Computed values

According to r2SCAN meta-GGA, an O atom (of a hydroxyl; neighbours Zn at 1.91 Å (which has 4 O), Ga at 2.13 Å (5 O), In at 2.31 Å (6 O); H at 0.979 Å; 0.98 Å from the defect) at interstitial H (charge +1; as a hydroxyl; nearest metals Zn at 2.2 Å, In at 2.5 Å, In at 2.6 Å, Ga at 2.6 Å and In at 2.7 Å) in InGaZnO$_4$ in the amorphous phase (remark: such values missed their lab check; a learned potential made the glass) has a ¹⁷O C_Q of -5.77 MHz and an electric field gradient asymmetry parameter of 0.68.